Calculations on a PtSeS/ZrNI van der Waals heterostructure with r2SCAN+rVV10 with HSE06 band edges (remark: this method failed a lab check: barrier for holes) yield a valence-band offset (ZrNI minus PtSeS) of 1.262 eV.
Calculations on cubic NdSe (100) on top of cubic Rb2O (100) with r2SCAN+rVV10 yield a smallest cross-interface atomic separation of 3.48 Å and an interface dipole barrier of 1.00 eV.
Calculations on tin replacing germanium at the interface between NiGe(101) and Ge(111) (1.79 x 10^14 cm^-2) with HSE (remark: an idealized interface; the same calculation in r2SCAN failed its lab check) yield an electron Schottky barrier height of 0.45 eV and a Schottky barrier height for holes of 0.30 eV.
Calculations on the hexagonal CuAlO2 (10-10)/tetragonal Cu2ZnGeSe4 (001) heterointerface with r2SCAN+rVV10 with HSE06 band edges yield a valence-band offset (CuAlO2 minus Cu2ZnGeSe4) of -1.87 eV and a conduction-band offset (CuAlO2 minus Cu2ZnGeSe4) of 0.84 eV.
Calculations on P6/mmm CoSn(10-10) on P43212 SiO2(100) with r2SCAN+rVV10 yield a smallest cross-interface atomic separation of 1.79 Å and an interface dipole barrier of -3.54 eV.
Calculations on the ZnSe0.875S0.125/Ge heterojunction, strained to Ge (110) with HSE06 with spin–orbit coupling yield a valence-band offset (ZnSe0.875S0.125 minus Ge) of -1.597 eV, a theoretical band gap E_g of ZnSe0.875S0.125 of 2.338 eV and a theoretical band gap E_g of Ge of 0.716 eV.
Calculations on c-BN (110) with a Fe3Pt overlayer with r2SCAN with HSE06 band edges (remark: this method failed its lab check) yield a Schottky barrier height for electrons of 2.97 eV and a Schottky barrier height for holes of 2.81 eV.
With r²SCAN, we obtain for AlN (10-10) with a LaTe overlayer an interface energy of 1.77 J m⁻².
Calculations on SnO monolayer on an Ir (100) electrode with r2SCAN+rVV10 with HSE06 band edges (remark: this method failed a lab check: a barrier's change between two contacts, against spectra) yield a Schottky barrier height for electrons of 2.337 eV and a Schottky barrier height for holes of 1.652 eV.
With r²SCAN, we obtain for Ta3Hf on amorphous ZrO2 (remark: a learned potential made the glass; this method failed a lab check: effective work function on HfO₂) an effective metal work function of 3.871 eV.
Calculations on P31c Si3N4(10-10) on P42/mnm IrO2(100), which rearranged with r2SCAN+rVV10 (remark: carriers leaked into the film; an idealized interface; this method failed its lab check) yield a frozen-ion A/C of the interface of 0.0 m²/F and an additional equivalent oxide thickness (EOT) with clamped ions of 0.0 Å.
With r2SCAN+rVV10, we obtain for the interface between Ga (010) and lithium niobate-structured LiTaO3 (10−10) (remark: this method failed a lab check: a work of adhesion's change between two substrates) a work of separation of 0.81 J m⁻², a work of adhesion (limited to the metal's work of cohesion) of 0.81 J m⁻² and a Young–Dupré contact angle of 113 °.
With r2SCAN+rVV10, we obtain for the interface between Mo (110) and wurtzite-structured ZnO (10−10) an interfacial separation of 2.03 Å.
Calculations on P-3m1 CaMg2N2(10-11) on I-42d ZnCN2(110) with r2SCAN+rVV10 with HSE06 band edges yield a valence-band offset (CaMg2N2 minus ZnCN2) of 1.67 eV and a conduction-band offset (CaMg2N2 minus ZnCN2) of 0.06 eV.
With r²SCAN, we obtain for CdTe (001) with a ZrGe overlayer an interface energy of 0.57 J m⁻².
With r2SCAN+rVV10, we obtain for the interface between Cu (001) and X1 oxyorthosilicate-structured La2SiO5 (100) an interfacial separation of 2.24 Å.